Computed values

crystal; symmetry; functional; remark; largest atomic moment [μB]; magnetisation [T]; size of the spin polarisation at Fermi level [%]; lead of parallel spins over the best other order [meV per magnetic atom]
Cu2CdGaO4; I-42m; r²SCAN; the magnetic order is undecided; 0.30; 0.00; 0.00; -4